- monoclinic Zr2CuGa3 [Cm], (111) surface: r2SCAN meta-GGA surface energy 1.59 J/m2
- trigonal TiAl4C4 [P-3m1]: r2SCAN meta-GGA energy of formation -0.34 eV/atom
- tetragonal ordered Cd0.5Zn0.5SiAs2 [I-4]: r2SCANh theoretical least direct gap 1.83 eV, theoretical band gap with spin-orbit coupling 1.76 eV, density 4.90 g/cm³, energy above competing phases 11 meV/atom
- orthorhombic InTeI [Pmmn]: optB86b-vdW density 5.20 g/cm³, energy above competing phases 101 meV/atom, states at Fermi level 0.05 per eV per atom; vs measured: InTeI (monoclinic, P21/c): density = 5.07 g/cm³ (experimental density, not X-ray)
- Ir2SnSb4Te [Pnnm], (100) surface: r2SCAN meta-GGA surface energy 0.97 J/m2
- orthorhombic PdRh3Mo2O12 [Cmm2], gap: HSE06, wavelength: 365, period: 100, width: 30, height: 255: Meep, on r2SCAN+U wire-grid extinction ratio at 365 nm 31.2 dB, wire-grid transmittance at 365 nm 57 %
- rhombohedral Ba2SrWO6 [R-3]: HSE06 hybrid DFT volume 15.8 Å³/atom
- cubic ordered CdTe0.875Se0.125 [F-43m]: r2SCAN+rVV10 density 5.75 g/cm³, energy above competing phases 7 meV/atom, cohesive energy 2.46 eV/atom
- RbAlO2 [Pbca], temperature: 300: Boltzmann equation in PET-MAD, on a structure that the potential relaxed and DFT didn't mean lattice thermal conductivity at 300 K by the Boltzmann equation in a learned potential 1.93 W/(m K), lattice thermal conductivity in its best direction at 300 K by the Boltzmann equation in a learned potential 2.06 W/(m K), lattice thermal conductivity in its worst direction at 300 K by the Boltzmann equation in a learned potential 1.77 W/(m K), ratio of the best direction's lattice thermal conductivity to the worst's at 300 K by the Boltzmann equation in a learned potential 1.17, mean lattice thermal conductivity with one isotope of each element at 300 K by the Boltzmann equation in a learned potential 1.93 W/(m K), mean width of the phonons, as a share of their frequency, at 300 K by the Boltzmann equation in a learned potential 7.50 %
- orthorhombic TlYHf2Te6 [Cmc21]: a learned potential, on a structure that the potential relaxed and DFT didn't volume by a learned potential, on a structure that it relaxed and DFT didn't 35.01 Å³ per atom, formation energy by a learned potential, on a structure that it relaxed and DFT didn't -1.025 eV per atom, energy above rivals by a learned potential, on a structure that it relaxed and DFT didn't 54 meV per atom
- orthorhombic PrAuAl [Pnma]: r2SCAN meta-GGA phonon-limited resistivity at 300 K along the best direction in r2SCAN 70.15 μΩ cm, ratio of the highest to the lowest resistivity by direction in r2SCAN 1.62, phonon-limited resistivity at 77 K by Ziman's formula in r2SCAN 17.15 μΩ cm, rise of the phonon-limited resistivity with temperature at 300 K in r2SCAN 0.351 % per K, Drude lifetime of the electrons at 300 K 5.6 fs, plasma energy in r2SCAN 3.16 eV
- monoclinic CaCu2SnGeTe4 [Cm]: r2SCAN+rVV10 volume 26.3 Å³/atom
- Hg4MoO5 [P2/c]: r2SCAN+rVV10 energy of formation -1.02 eV/atom
- hexagonal La(CO3)(NO3) [P-6m2]: HSE06 hybrid DFT theoretical least direct gap 4.27 eV
- orthorhombic TlCuCdTe2 [Pnma]: r2SCAN meta-GGA density 7.46 g/cm³, energy above competing phases 52 meV/atom, cohesive energy 2.63 eV/atom
- CuPdO3 [C2/m]: r2SCAN+U shear modulus 61 GPa, Young's modulus 165 GPa
- monoclinic Ga2V3O8 [C2/c]: r2SCAN+U volume 10.8 Å³/atom
- trigonal PtZr2Se6 [P-31m], start: r²SCAN, carriers: electrons: G0W0@r2SCAN electron mass by G0W0, in the lightest direction 0.91 mₑ, electron mass by G0W0, in the heaviest direction 4.63 mₑ, assured density-of-states mass of the electrons by G0W0 2.12 mₑ, complexity factor of the electrons by G0W0 2.6, assured complexity factor of the electrons by G0W0 2.3
- cubic ordered In0.25Al0.75As [P-43m]: r2SCAN+rVV10 net moment 0.00 μB/atom
- AlNbO3 [P-6m2]: HSE06 hybrid DFT theoretical band gap 1.89 eV
- orthorhombic TlAgS [Pbca], (001) surface: r2SCAN meta-GGA surface energy 0.20 J/m2
- tetragonal Zn2GeAs5 [I-42m]: r2SCAN meta-GGA density 5.17 g/cm³, energy above competing phases 107 meV/atom, cohesive energy 2.73 eV/atom, states at Fermi level 0.25 per eV per atom
- cubic ScHf7Os8 [Pm-3m]: r2SCAN, harmonic lowest optical phonon at Γ (negative if imaginary) by r2SCAN 108 cm⁻¹, highest phonon at Γ without the LO shift by r2SCAN 287 cm⁻¹, lowest phonon among the waves that double the cell (negative if imaginary) by r2SCAN 64 cm⁻¹, most imaginary phonon (negative, or 0 if there is none) by r2SCAN 0 cm⁻¹, top of the phonon spectrum by r2SCAN 287 cm⁻¹, mean phonon frequency by r2SCAN 153 cm⁻¹
- cubic Ti7N8 [Fm-3m]: r2SCAN meta-GGA bulk modulus 268 GPa